{"formula": "methyl-functionalized amorphous SiO2 (model of SiOCH) with 2.8 Si-CH3/nm² and 1.4 OH/nm²", "case": "reaction O-H* + Si(nPr)(OMe)3 → O-Si(nPr)(OMe)2* + MeOH (Si(nPr)(OMe)3 = trimethoxy(propyl)silane), A = 1.45 nm², P = 10 Pa", "xc": "transition-state theory on HSE06-D3(BJ)//r²SCAN+rVV10", "remark": "r2SCAN+rVV10 missed its lab check on sticking probabilities; one patch of a glass that a learned potential made; the saddle covers only part of the step; the slab may have a lower form", "Arrhenius activation energy of the surface reaction starting from the adsorbed state at 250 °C [eV]": 1.26, "lg(k/s⁻¹) for the reaction starting from the adsorbed state, 250 °C": -1.5, "log10 of the rate constant of the reverse reaction in s⁻¹ at 250 °C": -3.0, "log10 of the reaction probability at 250 °C": -11.4}
{"formula": "Ru (0001), bare", "case": "reaction Ru(EtCp)2 → C14H17Ru* + H* (by C-H scission; Ru(EtCp)2 = bis(ethylcyclopentadienyl)ruthenium) at a full inhibitor layer of benzaldehyde (bound by benzaldehyde → C7H5O* + ½ H2; 2.5 per nm²), less one molecule per cell,, A = 1.57 nm², P = 10 Pa", "xc": "transition-state theory on rev-vdW-DF2//r²SCAN+rVV10", "remark": "not checked against measurements; with estimated vibrations", "Arrhenius activation energy of the surface reaction starting from the adsorbed state at 250 °C [eV]": 0.42, "lg(k/s⁻¹) for the reaction starting from the adsorbed state, 250 °C": 8.8, "log10 of the rate constant of the reverse reaction in s⁻¹ at 250 °C": 8.7, "log10 of the reaction probability at 250 °C": -0.6}
{"formula": "amorphous Al2O3 film surface with an areal OH density of 7.2/nm²", "case": "reaction [C4H12NSi]* + Mo(PhEt)2 → [C4H12NSi]Mo(PhEt)* + PhEt (Mo(PhEt)2 = bis(ethylbenzene)molybdenum) at a full inhibitor layer of bis(dimethylamino)dimethylsilane (bound by SiMe2(NMe2)2 + H* → SiC4H12N* + C2H7N; 1.8 per nm²), A = 1.11 nm², P = 10 Pa", "xc": "transition-state theory on rev-vdW-DF2//r²SCAN+rVV10", "remark": "not checked against measurements; crowded by its periodic images; from a constrained structure, not a true saddle; one patch of a glass that a learned potential made; the slab has a lower form; with estimated vibrations", "Arrhenius activation energy of the surface reaction starting from the adsorbed state at 250 °C [eV]": 2.03, "lg(k/s⁻¹) for the reaction starting from the adsorbed state, 250 °C": -7.4}
{"formula": "Si(100) (2×1) reconstructed surface with every dimer atom capped by one H", "case": "reaction Si-H* + SiH3(NSi2H6) → Si-SiH3* + disilazane, A = 1.18 nm², P = 10 Pa", "xc": "transition-state theory on rev-vdW-DF2//r²SCAN+rVV10", "remark": "this method missed its lab check on sticking probabilities", "Arrhenius activation energy of the surface reaction starting from the adsorbed state at 250 °C [eV]": 1.58, "lg(k/s⁻¹) for the reaction starting from the adsorbed state, 250 °C": -3.4, "log10 of the rate constant of the reverse reaction in s⁻¹ at 250 °C": -0.9, "log10 of the reaction probability at 250 °C": -17.1}
{"formula": "amorphous HfO2 film surface with an areal OH density of 6.7/nm²", "case": "reaction O-H* + Hf(OtBu)4 → O-Hf(OtBu)3* + tBuOH (Hf(OtBu)4 = tetrakis(tert-butoxo)hafnium) at a full inhibitor layer of aniline (bound by aniline + OH* → C6H6N* + H2O; 4.2 per nm²), less one molecule per cell,, A = 1.19 nm², P = 10 Pa", "xc": "transition-state theory on rev-vdW-DF2//r²SCAN+rVV10", "remark": "not checked against measurements; a surface atom is drawn up, over an unknown barrier; an unconfirmed saddle; crowded by its periodic images; one patch of a glass that a learned potential made; with estimated vibrations", "Arrhenius activation energy of the surface reaction starting from the adsorbed state at 250 °C [eV]": 1.44, "lg(k/s⁻¹) for the reaction starting from the adsorbed state, 250 °C": -3.0}
{"formula": "amorphous Si3N4 with 4.3 F and 4.3 NH per nm²", "case": "reaction N-H* + Ru(tmm)(CO)3 → N-Ru(CO)3(tmm·H)* (Ru(tmm)(CO)3 = tricarbonyl(trimethylenemethane)ruthenium), 1.16 nm² cell, gas at 10 Pa", "xc": "transition-state theory on r²SCAN+rVV10", "remark": "this method missed its lab check on sticking probabilities; its edge-sharing tetrahedra may be unusually reactive; one patch of a glass that a learned potential made; the saddle may be that of another motion; the slab has a lower form", "Arrhenius activation energy of the surface reaction starting from the adsorbed state at 250 °C [eV]": 1.42, "log10 of the attempt frequency for reaction from the adsorbed state in s⁻¹ at 250 °C": 12.4, "lg(k/s⁻¹) for the reaction starting from the adsorbed state, 250 °C": -1.2, "log10 of the rate constant of the reverse reaction in s⁻¹ at 250 °C": 2.2, "log10 of the one-way (forward) rate per site in s⁻¹ at 250 °C, with no reverse reaction": -8.7}
{"formula": "W (110), bare", "case": "reaction [S]* + Mo(CO)6 → [S]Mo(CO)5* + CO at a full inhibitor layer of benzenethiol (bound by PhSH → C6H5* + S* + ½ H2; 2.0 per nm²), A = 1.48 nm², P = 10 Pa", "xc": "transition-state theory on rev-vdW-DF2//r²SCAN+rVV10", "remark": "not checked against measurements; from a constrained structure, not a true saddle; with estimated vibrations", "Arrhenius activation energy of the surface reaction starting from the adsorbed state at 250 °C [eV]": 0.25, "lg(k/s⁻¹) for the reaction starting from the adsorbed state, 250 °C": 10.7, "log10 of the rate constant of the reverse reaction in s⁻¹ at 250 °C": 3.4, "log10 of the reaction probability at 250 °C": -6.0}
{"formula": "clean (100)-oriented TiN surface", "case": "reaction MoO2Cl2 → MoO2Cl2* (between the inhibitors) at a full inhibitor layer of acetylacetone (enol) (bound by Hacac → C5H7O2* + ½ H2; 3.4 per nm²), less one molecule per cell,, A = 1.78 nm², P = 10 Pa", "xc": "transition-state theory on optB88-vdW//r²SCAN+rVV10", "remark": "not checked against measurements; from a constrained structure, not a true saddle; the adsorbed precursor is ionized, so this holds only at about one per cell; the top may be a constrained point on the way into the layer; with estimated vibrations", "Arrhenius activation energy of the surface reaction starting from the adsorbed state at 400 °C [eV]": 0.22, "lg(k/s⁻¹) for the reaction starting from the adsorbed state, 400 °C": 10.5}
{"formula": "Mo (110), bare", "case": "reaction Ru(tmm)(CO)3 → Ru(tmm)(CO)2* + CO* (Ru(tmm)(CO)3 = tricarbonyl(trimethylenemethane)ruthenium) at a full inhibitor layer of aniline (bound by aniline → C6H6N* + ½ H2; 2.6 per nm²), less one molecule per cell,, A = 1.54 nm², P = 10 Pa", "xc": "transition-state theory on optB88-vdW//r²SCAN+rVV10", "remark": "not checked against measurements; from a constrained structure, not a true saddle; with estimated vibrations", "Arrhenius activation energy of the surface reaction starting from the adsorbed state at 250 °C [eV]": 1.59, "lg(k/s⁻¹) for the reaction starting from the adsorbed state, 250 °C": -2.2, "log10 of the rate constant of the reverse reaction in s⁻¹ at 250 °C": 9.2, "log10 of the one-way (forward) rate per site in s⁻¹ at 250 °C, with no reverse reaction": -2.2}
{"formula": "bare Cu(111)", "case": "reaction [C4H9S]* + Hf(MeCp)2Me(OMe) → Me* + [C4H9S]Hf(MeCp)2(OMe)* (Hf(MeCp)2Me(OMe) = methoxo(methyl)bis(methylcyclopentadienyl)hafnium) at a full inhibitor layer of butanethiol (bound by BuSH → C4H9S* + ½ H2; 6.1 per nm²), 1.48 nm² cell, gas at 10 Pa", "xc": "transition-state theory on rev-vdW-DF2//r²SCAN+rVV10", "remark": "not checked against measurements; a higher saddle may lie on the way; an inhibitor lifts off the surface, over an unknown barrier; from a constrained structure, not a true saddle; includes a rearrangement of the surface; the top may be a constrained point on the way into the layer; with estimated vibrations", "Arrhenius activation energy of the surface reaction starting from the adsorbed state at 250 °C [eV]": 2.19, "lg(k/s⁻¹) for the reaction starting from the adsorbed state, 250 °C": -9.6, "log10 of the one-way (forward) rate per site in s⁻¹ at 250 °C, with no reverse reaction": -20.5}